DFT results

| Crystal | Space group | System | Method | Remark | Result |
|---|---|---|---|---|---|
| CoNi4 | R-3m | +1.2% uniaxial strain along [0001] | r2SCAN-L | - | density of states within about 0.2 eV of the Fermi level 1.216 states/eV per atom; spin polarisation near the Fermi level -74.69 %; largest spin moment on one atom 1.740 μB |
| orthorhombic IrSi | - | ε_biax = +1.5% in the (001) plane, all other strains zero | BLYP | - | density of states within about 0.2 eV of the Fermi level 0.477 states/eV per atom |
| TiN | P-6m2 | on the lattice of MoN | DFT-LDA | - | density of states within about 0.2 eV of the Fermi level 1.037 states/eV per atom; mean Fermi velocity 2.311 10⁵ m/s; largest spin moment on one atom 0.000 μB |
| NiCu3Al | No. 107 | pressure: 7.5 GPa | vdW-DF-cx | - | density of states within about 0.2 eV of the Fermi level 0.420 states/eV per atom |
| Al3AsSeS2 | No. 8 | - | r²SCAN | - | density of states within about 0.2 eV of the Fermi level 0.384 states/eV per atom |
| Ag2Te2Se | No. 12 | - | revTPSS | - | density of states within about 0.2 eV of the Fermi level 0.540 states/eV per atom |
| LaIr2Zn2 | No. 139 | - | optB86b-vdW | - | density of states within about 0.2 eV of the Fermi level 0.434 states/eV per atom |
| Sc5Co4Pb | No. 123 | - | r²SCAN | - | density of states within about 0.2 eV of the Fermi level 0.405 states/eV per atom; spin polarisation near the Fermi level 20.70 %; largest spin moment on one atom 1.236 μB |
| Al3NiCu2 | P4mm | - | revTPSS | - | density of states within about 0.2 eV of the Fermi level 0.184 states/eV per atom |
| Ca6AlSnO2 | No. 225 | biaxial ε∥ = +3%, (001) plane | GGA-PBEsol | - | density of states within about 0.2 eV of the Fermi level 0.442 states/eV per atom; energy relative to the unstrained cell 7.726 meV/atom; mean in-plane stress, positive in tension 1.983 GPa |
| CeMgPO | No. 166 | - | GGA-PBEsol | - | density of states within about 0.2 eV of the Fermi level 1.640 states/eV per atom; spin polarisation near the Fermi level 94.44 %; largest spin moment on one atom 0.855 μB |
| TaW2S4Se2 | No. 156 | biaxial ε∥ = +0.75%, (0001) plane | rMGGAC | - | density of states within about 0.2 eV of the Fermi level 0.264 states/eV per atom |
| HfZr3Ni2Ge2Si2 | Cm | - | HSE | - | density of states within about 0.2 eV of the Fermi level 0.408 states/eV per atom |
| Ti2Fe | No. 139 | biaxial ε∥ = +1.5%, (110) plane | WC | - | density of states within about 0.2 eV of the Fermi level 1.268 states/eV per atom; mean Fermi velocity 2.295 10⁵ m/s |
| NbWRuCu5 | Pmm2 | on the lattice of NbWRuCo5 | GGA-PBEsol | - | density of states within about 0.2 eV of the Fermi level 0.879 states/eV per atom |
| Sr2Mn2OSe2F2 | No. 139 | without spin polarization | GGA-PBEsol | - | density of states within about 0.2 eV of the Fermi level 0.850 states/eV per atom; energy relative to the ferromagnetic start 663.4 meV per Mn atom |
| W2CoAl3 | No. 166 | biaxial ε∥ = +3%, (0001) plane | r²SCAN | - | density of states within about 0.2 eV of the Fermi level 0.289 states/eV per atom; energy relative to the unstrained cell 30.86 meV/atom; mean in-plane stress, positive in tension 11.66 GPa |
| hexagonal Sb2Te | - | [11-20], [1-100] shear strain component = +1.5% | vdW-DF-cx | - | density of states within about 0.2 eV of the Fermi level 0.069 states/eV per atom |
| CsVI6 | No. 216 | - | TPSS | - | density of states within about 0.2 eV of the Fermi level 1.316 states/eV per atom; spin polarisation near the Fermi level 64.98 %; largest spin moment on one atom 1.011 μB |
| Ca3CuN2O | P4/mmm | +2% uniaxial strain along [001] | PBEsol+U | - | density of states within about 0.2 eV of the Fermi level 0.520 states/eV per atom |
| Sc2PdSb3 | P-4m2 | - | DFT-LDA | doubtful | density of states within about 0.2 eV of the Fermi level 0.654 states/eV per atom |
| Co7Pd | No. 187 | ε_biax = +1% in the (10-10) plane, all other strains zero | GGA-PBEsol | - | density of states within about 0.2 eV of the Fermi level 0.864 states/eV per atom; spin polarisation near the Fermi level -63.14 %; largest spin moment on one atom 1.725 μB; mean in-plane stress, positive in tension 5.255 GPa |
| W2Ru5Ni | No. 38 | ε_biax = +2% in the (001) plane, all other strains zero | r2SCAN+SOC | doubtful: the average over energy may be far from the value at the Fermi level itself, and can even change the other way | density of states within about 0.2 eV of the Fermi level 0.692 states/eV per atom |
| ZnNi3S4 | No. 215 | - | WC | - | density of states within about 0.2 eV of the Fermi level 0.856 states/eV per atom |